Calculated properties

Q: What does r2SCAN give for Ba2Pd6Si (space group R-3m)?
A: The magnetic moment per atom is 0.0 μB/atom.